First-principles data

* Ir4Pb5Sn3 [P-43m, No. 215]: PET-MAD-S 1.6 (machine-learned potential) incompressibility 91 GPa
* As2CuGe [I-42d, No. 122]: PET-OMAD-S (machine-learned potential) incompressibility 74 GPa
* ordered In0.75Al0.25P0.25Sb0.75 [P3m1, No. 156]: PET-MAD-S 1.6 (machine-learned potential) incompressibility 49 GPa
* TaV3Sn4 [Amm2]: PBEsol incompressibility 112 GPa
* CsRbAsBr5 [Imm2]: PET-OMat-S (machine-learned potential) incompressibility 8 GPa
* B2C2Sr [I4/mcm, No. 140]: PBEsol incompressibility 134 GPa
* BiLaO2Te [I4mm, No. 107]: MACE-MPA-0+D3(BJ) (machine-learned potential) incompressibility 78 GPa
* AsTi6 [P-31m, No. 162]: PBEsol incompressibility 100 GPa
* ScGa4N5 [I-4m2]: PET-OMat-S+D3(BJ) (machine-learned potential) incompressibility 166 GPa
* GeRb2Te4Zn [I-42m, No. 121]: PBE0 incompressibility 17 GPa
* Mo2TaV [Cmmm, No. 65]: PBEsol incompressibility 242 GPa
* Al2GaP2Sb [Imm2, No. 44]: PET-OMAD-S (machine-learned potential) incompressibility 70 GPa